amorphous InGaZnO4, O atom (bonded to 3 In and 1 Ga; 3.92 Å from the defect) at an O vacancy holding one H (charge +1; as H on metal; the missing O was bonded to 2 Ga and 1 Zn; nearest metals Ga at 1.8 Å, Zn at 2.0 Å, Ga at 2.8 Å, In at 2.9 Å and In at 3.4 Å) by r2SCAN meta-GGA (remark: such values missed their lab check; a learned potential made the glass; includes a lasting rearrangement of the glass) -> quadrupole coupling C_Q of ¹⁷O -2.37 MHz, field-gradient asymmetry η 0.69
a-In–Ga–Zn–O with cation ratio In:Ga:Zn = 2:1:1, O atom (bonded to 2 In and 1 Ga; 3.74 Å from the defect) at an O vacancy (charge 0; the missing O was bonded to 4 In; nearest metals In at 1.7 Å, In at 1.9 Å, In at 2.4 Å, In at 2.7 Å and In at 3.6 Å) by r2SCAN meta-GGA (remark: such values missed their lab check; a learned potential made the glass) -> quadrupole coupling C_Q of ¹⁷O 3.83 MHz, field-gradient asymmetry η 0.37